Computed values

| Compound | Symmetry | Functional | Result |
|---|---|---|---|
| Sr2TaNbO7 | Cm, no. 8 | hybrid DFT (HSE06) | highest zone-center phonon frequency of the computed cell 891.5 cm-1; enthalpy of mixing ΔH_mix from the C2/m end members Sr2Nb2O7 and Sr2Ta2O7 0.263 meV/atom |
| ordered Sr0.5Ca1.5HgGe | P-4m2, no. 115 | DFT (LDA) | highest zone-center phonon frequency of the computed cell 206.7 cm-1; enthalpy of mixing ΔH_mix from the Fm-3m end members Sr2HgGe and Ca2HgGe 8.019 meV/atom |
| PbSn3Se2S2 | Cmmm, no. 65 | WC | highest zone-center phonon frequency of the computed cell 208.4 cm-1 |
| BeCu2GeSe3S | Cm, no. 8 | DFT (r2SCAN) | highest zone-center phonon frequency of the computed cell 512.8 cm-1; enthalpy of mixing ΔH_mix from the I-42m end members BeCu2GeS4 and BeCu2GeSe4 4.059 meV/atom |